crystal  space group  system  method  remark  result
GeLaZn  P6_3/mmc, #194  -  r²SCAN  -  density of states within about 0.2 eV of the Fermi energy 0.610 states/eV per atom; modulus of rigidity (Hill average) 58.53 GPa; E_VRH 140.2 GPa; C11 172.4 GPa; C12 42.09 GPa; C13 38.51 GPa
Bi3Se4  R-3m  at 2 GPa  r²SCAN+D3(BJ)  -  density of states within about 0.2 eV of the Fermi energy 0.383 states/eV per atom
MgLuCu2  Fm-3m  -  PBEsol  -  density of states within about 0.2 eV of the Fermi energy 0.678 states/eV per atom; Fermi-surface average of vF 5.370 10⁵ m/s
C2TaW  Imm2, #44  -  PBEsol  -  density of states within about 0.2 eV of the Fermi energy 0.616 states/eV per atom; modulus of rigidity (Hill average) 212.0 GPa; E_VRH 530.4 GPa; Poisson's ratio (Voigt–Reuss–Hill average) 0.251; longitudinal sound velocity vl (polycrystalline) 6.523 km s⁻¹; shear sound speed (polycrystalline) 3.761 km s⁻¹
Pd3Sc2Y  P4/mmm, #123  pressurized to 10 GPa  AM05  -  density of states within about 0.2 eV of the Fermi energy 0.663 states/eV per atom
BInIr2  Cmcm, #63  +1% [010] uniaxial strain  PBEsol  doubtful: the average over energy may be far from the value at the Fermi level itself, and can even change the other way  density of states within about 0.2 eV of the Fermi energy 0.313 states/eV per atom
Mg2CoSn  P63/mmc  +0.5% biaxial strain in the (0001) plane  TPSS  -  density of states within about 0.2 eV of the Fermi energy 0.587 states/eV per atom
AlScSi2  P-3m1, #164  -  PBEsol+U  -  density of states within about 0.2 eV of the Fermi energy 0.271 states/eV per atom
AuCu3Sr4  Pmm2, #25  -  PBEsol  -  density of states within about 0.2 eV of the Fermi energy 0.539 states/eV per atom
Al2InLuO6  P4/mmm, #123  -  rev-vdW-DF2  -  density of states within about 0.2 eV of the Fermi energy 0.107 states/eV per atom
AgNi2SbTe4  I-42m, #121  -  PBEsol  -  density of states within about 0.2 eV of the Fermi energy 0.660 states/eV per atom; modulus of rigidity (Hill average) 9.63 GPa; E_VRH 27.42 GPa; C11 70.61 GPa; C12 54.53 GPa; C13 55.04 GPa
Hf3SSe2Te3  P3m1, #156  +0.8% (0001) biaxial strain  r²SCAN+rVV10  -  density of states within about 0.2 eV of the Fermi energy 0.162 states/eV per atom; elastic strain energy 0.955 meV atom⁻¹; direction-averaged in-plane stress σip (positive for tension) 0.883 GPa